| Formula | Symmetry | Case | Theory | Remark | Result |
|---|---|---|---|---|---|
| VNi3 | - | (10-10) film, about 8 Å thick | BEEF-vdW | - | work function φ 4.90 eV |
| NbW₄Mo | C2/m | - | r2SCAN meta-GGA | - | smallest interatomic separation 2.744 Å |
| Sc₂Rh₅P₂ | P4/mmm | neutral antisite Sc on the P sublattice (Sc_P), 36-atom cell, from the pure elements | PET-OMat-S (machine-learned potential) | - | ΔEf 2.27 eV |
| ReSi₅N₈ | P1 | far pair | DFT-LDA | doubtful: it includes the strain energy of another functional's geometry | defect–defect interaction energy (negative if attractive) 0.345 eV |
| InBiSe₂(10-10) | R-3m | 6.1 Å film | r2SCAN meta-GGA | - | surface formation energy 0.26 J/m² |
| Pt₃In₄ | R-3m | - | HSE06 hybrid DFT | - | N(E) within ~0.4 eV of EF 0.357 states/eV per atom |
| Mg₂ZrFeRh₄ | P4/mmm | Li atom occupying a Mg lattice site (Li_Mg) (site 1 of 2), 1 in 8 | r2SCAN meta-GGA | - | substitution energy E_sub 0.79 eV |
| YPo | Fm-3m | (001) surface, 6.2 Å film | HISS | - | calculated energy gap 0.00 eV |
| Na₂H₄NiSe₂O₁₀ | P-1 | - | HSE06 hybrid DFT | - | calculated largest energy gap near the Fermi level 5.364 eV; calculated E_gap (HOMO-LUMO) 5.364 eV; largest atomic spin magnetic moment 1.772 μ_B |
| TaIrO4 | C2/m | - | r2SCAN+D3(BJ)-ATM | - | formation energy -1.97 eV per atom |
| TaNi3Pd3Al | Fmm2 | - | SOGGA | doubtful: it includes the strain energy of another functional's geometry | alloy formation enthalpy from the P4/mmm parent compounds TaPd₆Al and TaNi₆Al 45.77 meV per atom |
| MgYAg₆ | C2/m | Lu atom occupying an Y lattice site (Lu_Y), 1 in 4 | r2SCAN+SOC | - | N(E) within ~0.4 eV of EF 0.358 states/eV per atom |